Computed values

Crystal  System  Theory  Remark  Trap energy ET − EV for the +1/-1 transition, with respect to the In0.5Ga0.5As valence band [eV]
As vacancy close to the In0.5Ga0.5As(110)/Al2O3 interface  distance into In0.5Ga0.5As from interface 2 of 9.1 Å, interface 2 being the lower (110) face of In0.5Ga0.5As against Al2O3, neighbours 2 Ga + 2 In  TASK  one site in one model; the same calculation in HSE06 missed its lab check  0.56